Simulation summary

## bimolecular gas-phase addition step N$_2$H$_4$ + MoOCl$_3$ → Mo(NH$_2$NH)(OH)Cl$_3$
ωB97M-V//ωB97X-D3(BJ) results
remark: not checked against measurements
Δ‡H at 298 K (doublet PES, referenced to separated reactants): 45.6 kJ mol⁻¹